DFT results

the reaction CH2CHO* → CHCHO* + H* on Mo(321)
functional: optB88-vdW//rev-vdW-DF2
remark: not checked against measurements
ΔE_rxn (species adsorbed separately): -0.47 eV

HCl adsorbed on the Si-terminated CoSi₂(111) surface pre-covered by 8.1 Cl nm⁻², surface cell area 1.12 nm²
functional: rev-vdW-DF2
remark: this method missed its lab check on clean surfaces; the surface itself rearranges
energy of adsorption (negative = exothermic): -0.14 eV
shift in adsorption energy vs. the clean surface (positive if weaker): 0.08 eV

alpha-quartz SiO₂ [P3₂21], C_Si–F_O center, q = -1
functional: r2SCAN
remark: such values missed their lab check
initial-state O 1s core-level binding energy shift relative to the pristine crystal for an atom 3.1 Å from the defect center: -0.89 eV
initial-state O 1s core-level binding energy shift relative to the pristine crystal for an atom 3.4 Å from the defect center: -0.66 eV
initial-state O 1s core-level binding energy shift relative to the pristine crystal for an atom 3.5 Å from the defect center: -0.88 eV
initial-state O 1s core-level binding energy shift relative to the pristine crystal for an atom 3.7 Å from the defect center: -0.74 eV
initial-state O 1s core-level binding energy shift relative to the pristine crystal for an atom 3.8 Å from the defect center: -0.93 eV

single gas-phase pair of neutral Na and Ru atoms, lowest-energy electronic solution found, classical scattering integral over the repulsive part of the pair potential, energy as E_CM
functional: scalar-relativistic ωB97M-V
remark: not checked against measurements
momentum-transport cross section for collisions at 100 eV: 3.39 Å²
momentum-transport cross section for collisions at 300 eV: 1.96 Å²
momentum-transport cross section for collisions at 1000 eV: 0.970 Å²
momentum-transport cross section for collisions at 3000 eV: 0.459 Å²

rock salt GaN with Ca on 12.5% of the cation sites and compensating vacancies on 4.17% of the N sites, stress-free, one quasi-random Ga42Ca6N46 cell
functional: r²SCAN+rVV10
Bader charge of Ga (average): 1.64 e
Bader charge of Ca (average): 1.47 e
Bader charge of N (average): -1.69 e

first transition state in the aqueous cleavage of the Si-O bond of Si(NHSiH3)(OSiH3)(OH)-OSiH3 (a cluster model of silicon oxynitride) by water, 3 further explicit waters, in pure water, associative path; at this point: Si-O forms
functional: B3LYP-D4/C-PCM
Si–O(leaving group) distance: 1.647 Å
abs(ν_imag): 92 cm⁻¹
forming Si–O bond distance: 2.271 Å
angle between the forming bond and the leaving-group bond: 80 °

Σ67(337)[11̄0] symmetric tilt grain boundary of fcc Cu
functional: PBEsol
remark: not checked against measurements; a lower structure may exist; the work of separation may be too high; may not be converged; may depend on the cell's size
work of separation per unit area: 3.17 J m-2

gaseous WI⁺, quintet, cation of: tungsten monoiodide
functional: ωB97X-D3(BJ)
ZPE: 0.017 eV
vibrational constant ω_e: 267 cm⁻¹